When Fe on Si's site in 4H-SiC [P63mc] (in its lowest form at each charge) is calculated with DD-r2SCAN (remark: the spin is unsure; not checked against measurements), the lowest principal value of the elastic dipole (positive if it expands the crystal) (charge +1, Fermi level at the valence band top) is 1.8 eV, the middle principal value of the elastic dipole (positive if it expands the crystal) (charge +1, Fermi level at the valence band top) is 1.8 eV and the highest principal value of the elastic dipole (positive if it expands the crystal) (charge +1, Fermi level at the valence band top) is 6.0 eV. When a substitutional magnesium impurity at the hafnium site neighboring a substitutional silicon impurity at the hafnium site (Mg$_{\mathrm{Hf}}$–Si$_{\mathrm{Hf}}$) in o-HfO$_{2}$ [Pca2$_{1}$, #29] (lowest formation energy configuration for each q) is calculated with DD-r2SCAN (remark: not checked against measurements), the lowest principal value of the elastic dipole (positive if it expands the crystal) (charge -2, Fermi level at the valence band top) is -10.9 eV, the middle principal value of the elastic dipole (positive if it expands the crystal) (charge -2, Fermi level at the valence band top) is -5.0 eV and the highest principal value of the elastic dipole (positive if it expands the crystal) (charge -2, Fermi level at the valence band top) is 6.1 eV.